DFT results

dehydrated amorphous SiO$_{2}$ with strained, exposed Si sites and 1.4 free OH/nm², O atom (in C4H10O3P; bonded to P; accepting an H bond from O) of reacted BuPO3H2 (split into C4H10O3P (on Si) and H (on O)), coverage 0.69 per nm² / PBEsol ΔSCF on r2SCAN+rVV10 geometries (remark: its lab check passed, but had no case like this; one small patch, and a learned potential made the glass; the surface is metastable, as it has a lower form; other products may be lower) / BE(O 1s) relative to E$_{vac}$ of the surface prior to adsorption (single-line experimental calibration) 537.20 eV / ΔBE(O 1s) vs. the substrate peak -0.98 eV
otherwise H-covered GaN(0001), with one Mg atom in the nearest like top site that isn't bonded to the site, reaction CH3* + H* → CH4(g) (recombinative desorption) at two neighbouring top atoms (Ga-CH3 and Ga-H), H on three top atoms in four, 1.05 nm² cell / RPBE//r2SCAN+rVV10 (remark: r2SCAN+rVV10 missed its lab check on barriers; a higher saddle may lie on the way; a lower path may exist; other bonds change too; the surface rearranged as it relaxed) / activation energy 2.53 eV / E$_{b}$,rev referenced to the adsorbed products 2.84 eV
gas-phase ligand exchange Ti(N(CH3)2)4 + AlH3 → TiH(N(CH3)2)3 + AlH2(N(CH3)2) / PW6B95-D3(BJ)//ωB97X-D3(BJ) (remark: not checked against measurements) / enthalpy change from reactants to products at 298 K -5.1 kJ mol⁻¹
the aqueous cleavage of the In-N bond of In(OH)2(H2O)-NH2 (a cluster model of InN) by OH⁻, 3 further explicit waters, etchant at 1 mol/L, hydrolysis / ωB97M-V/SMD//B3LYP-D4 (remark: this method missed its lab check; includes the metal's uptake of water; the metal may hold too few waters) / electronic energy of the reactant complex relative to the isolated reactants -104.6 kJ mol⁻¹ / transition-state electronic energy for In–N bond cleavage relative to separated reactants -67.9 kJ mol⁻¹ / ΔE$_{elec}$ of the product complex vs. separated reactants -77.3 kJ mol⁻¹
4H-SiC(0001) with a monolayer of OH (one on each top Si site), Cl atom (bonded to Al; accepting an H bond from O; one of 3 alike) of intact adsorbed AlCl3, coverage 1.02 per nm² / PBEsol ΔSCF on r2SCAN+rVV10 geometries (remark: not checked against measurements; an idealized termination) / Cl 2p3/2 BE shift (reference: Cl attached to Al in AlCl$_{3}$ vapor) -3.55 eV
an adlayer of PF3 on Si-terminated hexagonal MoSi2(10-11), 1.07 nm² cell / r2SCAN+rVV10//rev-vdW-DF2 (remark: not checked against measurements) / average binding energy per adsorbate at 0.9 per nm², with negative meaning bound -1.36 eV / average binding energy per adsorbate at 1.9 per nm², with negative meaning bound -1.31 eV / average binding energy per adsorbate at 2.8 per nm², with negative meaning bound -1.20 eV
Sr$_{2}$Nb$_{5}$O$_{9}$ (P4/mmm), r2SCAN structure / DFT (r2SCAN) / ballistic-limit conductance per cross-sectional area, current crossing the (001) plane 0.0797 ×10¹⁵ S/m² / ballistic-limit conductance per cross-sectional area, current crossing the (100) plane 0.318 ×10¹⁵ S/m² / ballistic-limit conductance per cross-sectional area, current crossing the (110) plane 0.294 ×10¹⁵ S/m² / ballistic-limit conductance per cross-sectional area, current crossing the (101) plane 0.301 ×10¹⁵ S/m² / ballistic-limit conductance per cross-sectional area, current crossing the (111) plane 0.288 ×10¹⁵ S/m²
TiCl4 adsorbed on bare rutile TiO2(110), coverage 0.87 per nm², intact / r2SCAN+rVV10 (remark: not checked against measurements; depends on the slab's thickness; at best metastable, as a reacted form is lower in r2SCAN+rVV10) / E$_{ads}$ (negative for stable adsorption) -0.77 eV
thermal ALD of Al3Sc on Al/Sc-terminated Al3Sc(111) from ScCp3, then AlCl3, then H2, doses: 10 Pa for 2 s then 100 Pa for 10 s then 100 Pa for 10 s, with 5 s purges / a mean-field microkinetic model on rev-vdW-DF2 (worse than guessing on published processes) (remark: this model missed its lab check; the precursor already loosens a ligand as it lands; the model has no sink for the precursor's carbon, so any that stays limits growth; saturation is unsure, as dense layers rebuild the surface; etching, with solid C favoured; that may be false, as this functional puts deposition too far uphill; the amount may depend on the film's assumed reach) / net growth per cycle of aluminum at a deposition temperature of 400 °C -11 atoms/nm² / net growth per cycle of scandium at a deposition temperature of 400 °C -3.8 atoms/nm²
gaseous Ir(EtCp), name: (ethylcyclopentadienyl)iridium / ωB97M-V//ωB97X-D3(BJ) (remark: not checked against measurements) / IE_v 6.35 eV / adiabatic ionization energy 6.19 eV / vertical electron affinity EA_v 0.93 eV / adiabatic electron affinity (EA_a) 1.07 eV / E(neutral) − E(anion) at the anion's equilibrium geometry 1.11 eV
reaction CH$_{2}$BrI(g) → CH$_{2}$Br(g) + I(g) / CCSD(T)//ωB97X-D3(BJ) (remark: not checked against measurements) / bond dissociation energy at 0 K 2.10 eV
HfZrO4 (Pc), S migration by the interstitial mechanism, an ordered alloy, path: the lowest for long-range travel along one line, charge +2 / DFT-PBEsol (remark: not checked against measurements) / diffusion energy barrier 1.39 eV
a-InGaZnO (In:Ga:Zn = 2:3:1), Ga atom (bonded to 4 O; to 5 O without the defect; 2.52 Å from the defect) at an O vacancy holding two H (charge 0; as two H on metals; the missing O was bonded to 1 In and 2 Ga; nearest metals Ga at 1.8 Å, In at 2.1 Å, Ga at 2.5 Å, Zn at 3.3 Å and Ga at 3.4 Å) / DFT (r2SCAN) (remark: such values missed their lab check; a learned potential made the glass) / ⁷¹Ga quadrupole coupling C_Q (eQV_zz/h) 12.9 MHz / electric-field-gradient (EFG) asymmetry η 0.43
HfSi (hafnium monosilicide) (Pnma), $\mathrm{v_{Hf}}$ / PBEsol + transition-state theory with r2SCAN vibrations (remark: the same calculation in r2SCAN missed its lab check on diffusion in compounds; a lower path may exist) / log10 D$_{d}$ ∥ a (defect diffusivity in cm²/s, T = 300 °C) -36.2
gas-phase reaction Ti(nPr)Cl3 → TiHCl3 + propene / PBE0-D3(BJ) / imaginary frequency of the transition state (absolute value) 108 1/cm / internuclear distance of the partially broken C-H bond in the activated complex 1.962 Å / internuclear distance of the partially broken Ti-C bond in the activated complex 2.483 Å / length of the incipient Ti-H bond at the first-order saddle point 1.665 Å
one H2O molecule on free-standing pristine monolayer InSe / RPBE-D3(0) on r2SCAN+rVV10 geometries (remark: r2SCAN+rVV10 missed its lab check on the few such cases measured; bonds of the sheet break open; partly strain, at r2SCAN+rVV10's lattice constant) / ΔE (free gas → permeation TS) 1.91 eV / ΔE‡ for passage through the sheet from the physisorption well 2.04 eV